Simulation summary

compound	symmetry	theory	remark	result
tetragonal PtCd$_4$	No. 87	PET-OMat-S (machine-learned potential)	-	elastic constant C44 29.49 GPa; highest zone-centre vibration of the computed cell 139.8 cm⁻¹; Poisson's ratio (Hill average) 0.387; longitudinal speed of sound in a polycrystal 3.100 km/s; transverse speed of sound in a polycrystal 1.331 km/s; elastic Debye temperature 165.7 K
tetragonal ordered Cd$_{0.2}$Zn$_{0.8}$Te	No. 82	PET-OMat-S (machine-learned potential)	-	elastic constant C44 26.69 GPa; Poisson's ratio (Hill average) 0.296; longitudinal speed of sound in a polycrystal 3.499 km/s; transverse speed of sound in a polycrystal 1.883 km/s; elastic Debye temperature 199.6 K
tetragonal CaZn$_3$Al	No. 107	PET-MAD-S 1.6 (machine-learned potential)	-	elastic constant C44 25.46 GPa; Poisson's ratio (Hill average) 0.316; longitudinal speed of sound in a polycrystal 4.516 km/s; transverse speed of sound in a polycrystal 2.341 km/s; elastic Debye temperature 292.9 K
rhombohedral Zr$_6$Fe$_7$	No. 166	PET-OMat-S (machine-learned potential)	-	elastic constant C44 42.56 GPa; Poisson's ratio (Hill average) 0.314; longitudinal speed of sound in a polycrystal 4.800 km/s; transverse speed of sound in a polycrystal 2.499 km/s; elastic Debye temperature 331.5 K
tetragonal CaRuNiGa$_2$	No. 119	MACE-MPA-0 (machine-learned potential)	-	elastic constant C44 30.26 GPa; Poisson's ratio (Hill average) 0.328; longitudinal speed of sound in a polycrystal 4.161 km/s; transverse speed of sound in a polycrystal 2.106 km/s; elastic Debye temperature 267.2 K
tetragonal RbScF$_2$Cl$_2$	No. 123	DFT (PBEsol)	-	elastic constant C44 13.85 GPa; Poisson's ratio (Hill average) 0.277; longitudinal speed of sound in a polycrystal 5.113 km/s; transverse speed of sound in a polycrystal 2.842 km/s; elastic Debye temperature 332.2 K
HfTiInN	P-3m1	PET-MAD-S 1.6 (machine-learned potential)	-	elastic constant C44 86.00 GPa; Poisson's ratio (Hill average) 0.217; longitudinal speed of sound in a polycrystal 5.056 km/s; transverse speed of sound in a polycrystal 3.039 km/s; elastic Debye temperature 399.8 K
tetragonal Sn$_2$Si$_3$C$_2$Ge$_3$	No. 119	MACE-MPA-0 (machine-learned potential)	doubtful: it relaxed to a cell whose proportions differ from the given one's by over 8%	elastic constant C44 37.60 GPa; Poisson's ratio (Hill average) 0.337; Vickers hardness (empirical estimate) 5.073 GPa; longitudinal speed of sound in a polycrystal 5.251 km/s; transverse speed of sound in a polycrystal 2.601 km/s; elastic Debye temperature 326.6 K
rhombohedral BaSrPtSi	No. 160	PET-MAD-S 1.6 (machine-learned potential)	-	elastic constant C44 1.25 GPa; Poisson's ratio (Hill average) 0.332
tetragonal Pt$_2$AuCu$_5$	No. 139	PET-OMAD-S (machine-learned potential)	-	elastic constant C44 85.01 GPa; Poisson's ratio (Hill average) 0.354; longitudinal speed of sound in a polycrystal 4.163 km/s; transverse speed of sound in a polycrystal 1.978 km/s; elastic Debye temperature 281.3 K
trigonal Cd$_6$SSe$_5$	No. 157	DFT (PBEsol)	-	elastic constant C44 13.09 GPa; Poisson's ratio (Hill average) 0.370; longitudinal speed of sound in a polycrystal 3.663 km/s; transverse speed of sound in a polycrystal 1.663 km/s; elastic Debye temperature 184.6 K
PdPt3Se8	R-3	DFT-LDA	doubtful: differences from other cells or methods may come from unequal k-meshes, smearings or other settings	elastic constant C44 39.00 GPa
FeCo7	P-6m2	EAM (force field)	-	elastic constant C44 59.21 GPa; Poisson's ratio (Hill average) 0.350; longitudinal speed of sound in a polycrystal 5.458 km/s; transverse speed of sound in a polycrystal 2.622 km/s; elastic Debye temperature 392.7 K
orthorhombic WRu$_2$Ni$_2$	No. 42	MACE-MPA-0 (machine-learned potential)	-	elastic constant C44 145.3 GPa; Poisson's ratio (Hill average) 0.333; longitudinal speed of sound in a polycrystal 5.561 km/s; transverse speed of sound in a polycrystal 2.786 km/s; elastic Debye temperature 392.4 K
tetragonal V$_4$Ru$_4$Ir$_5$	No. 87	PET-MAD-S 1.6 (machine-learned potential)	-	elastic constant C44 186.1 GPa; Poisson's ratio (Hill average) 0.298; longitudinal speed of sound in a polycrystal 5.466 km/s; transverse speed of sound in a polycrystal 2.930 km/s; elastic Debye temperature 406.2 K
tetragonal NbAu$_4$	No. 87	r2SCAN meta-GGA	-	elastic constant C44 29.45 GPa; Poisson's ratio (Hill average) 0.434; longitudinal speed of sound in a polycrystal 3.500 km/s; transverse speed of sound in a polycrystal 1.192 km/s; elastic Debye temperature 155.7 K
tetragonal ordered Sn$_{0.125}$Ge$_{0.625}$Si$_{0.25}$	No. 82	DFT (PBEsol)	-	elastic constant C44 58.29 GPa; Poisson's ratio (Hill average) 0.225; Vickers hardness (empirical estimate) 7.154 GPa; longitudinal speed of sound in a polycrystal 5.288 km/s; transverse speed of sound in a polycrystal 3.149 km/s; elastic Debye temperature 363.0 K
Mg2ZnBN3	P63/mmc	MACE-MPA-0 (machine-learned potential)	-	elastic constant C44 35.36 GPa; Poisson's ratio (Hill average) 0.307
Y3PdZn3Si2	P-62m	PET-OMat-S (machine-learned potential)	-	elastic constant C44 67.70 GPa; Poisson's ratio (Hill average) 0.255; longitudinal speed of sound in a polycrystal 5.011 km/s; transverse speed of sound in a polycrystal 2.873 km/s; elastic Debye temperature 353.6 K
Ag3AsO4	R3c	MACE-MPA-0 (machine-learned potential)	-	elastic constant C44 12.87 GPa; Poisson's ratio (Hill average) 0.404; longitudinal speed of sound in a polycrystal 3.376 km/s; transverse speed of sound in a polycrystal 1.353 km/s; elastic Debye temperature 183.0 K
trigonal BaOsCoO$_6$	No. 149	MACE-MPA-0 (machine-learned potential)	-	elastic constant C44 29.29 GPa; Poisson's ratio (Hill average) 0.326; longitudinal speed of sound in a polycrystal 4.685 km/s; transverse speed of sound in a polycrystal 2.381 km/s; elastic Debye temperature 324.0 K
tetragonal Mg$_4$AsSe$_2$I	No. 82	PET-OMat-S (machine-learned potential)	-	elastic constant C44 18.89 GPa; highest zone-centre vibration of the computed cell 311.4 cm⁻¹; Poisson's ratio (Hill average) 0.325; longitudinal speed of sound in a polycrystal 4.162 km/s; transverse speed of sound in a polycrystal 2.121 km/s; elastic Debye temperature 229.2 K
HfZrN2	P-6m2	MACE-MPA-0 (machine-learned potential)	-	elastic constant C44 126.8 GPa; Poisson's ratio (Hill average) 0.248; longitudinal speed of sound in a polycrystal 6.589 km/s; transverse speed of sound in a polycrystal 3.812 km/s; elastic Debye temperature 550.9 K
TaAu2Cu	P4mm	PET-OMAD-S (machine-learned potential)	-	elastic constant C44 68.03 GPa; Poisson's ratio (Hill average) 0.392; longitudinal speed of sound in a polycrystal 3.658 km/s; transverse speed of sound in a polycrystal 1.542 km/s; elastic Debye temperature 207.6 K
tetragonal MnCo$_4$Ga$_5$	No. 123	r2SCAN meta-GGA	doubtful	elastic constant C44 109.0 GPa; Poisson's ratio (Hill average) 0.332; longitudinal speed of sound in a polycrystal 5.024 km/s; transverse speed of sound in a polycrystal 2.522 km/s; elastic Debye temperature 367.3 K
tetragonal MnCo$_4$Ni$_4$	No. 139	PET-OMat-S (machine-learned potential)	-	elastic constant C44 126.7 GPa; Poisson's ratio (Hill average) 0.274; longitudinal speed of sound in a polycrystal 5.652 km/s; transverse speed of sound in a polycrystal 3.155 km/s; elastic Debye temperature 469.8 K
tetragonal Zr$_5$VRu$_4$	No. 123	SevenNet-0 (machine-learned potential)	not the ground state	elastic constant C44 21.98 GPa; Poisson's ratio (Hill average) 0.427; longitudinal speed of sound in a polycrystal 4.897 km/s; transverse speed of sound in a polycrystal 1.751 km/s; elastic Debye temperature 227.3 K
TiMo2	I4/mmm	MACE-MPA-0 (machine-learned potential)	-	elastic constant C44 48.38 GPa; Poisson's ratio (Hill average) 0.346; longitudinal speed of sound in a polycrystal 6.250 km/s; transverse speed of sound in a polycrystal 3.030 km/s; elastic Debye temperature 403.3 K
cubic MnFe$_4$Ge$_3$	No. 229	rVV10	-	elastic constant C44 116.9 GPa; highest zone-centre vibration of the computed cell 300.5 cm⁻¹; largest spin moment on one atom 2.638 μB; magnetocrystalline anisotropy (positive for an easy axis) 0.000 meV/atom; magnetocrystalline anisotropy per volume (positive for an easy axis) 0.000 MJ/m³; orbital moment of the most magnetic element 0.024 μB
tetragonal Sn$_3$Ge$_2$Si	No. 119	DFT (PBEsol)	-	elastic constant C44 39.75 GPa; Poisson's ratio (Hill average) 0.257; Vickers hardness (empirical estimate) 4.812 GPa; longitudinal speed of sound in a polycrystal 4.319 km/s; transverse speed of sound in a polycrystal 2.469 km/s; elastic Debye temperature 268.9 K
tetragonal Mn$_4$Pd$_5$Ag	No. 123	DFT (PBEsol)	not the ground state	elastic constant C44 88.22 GPa; largest spin moment on one atom 3.981 μB
In5Ga2PSb6	R3m	SevenNet-l3i5+D3(BJ) (machine-learned potential)	-	elastic constant C44 12.44 GPa; Poisson's ratio (Hill average) 0.334; Vickers hardness (empirical estimate) 2.173 GPa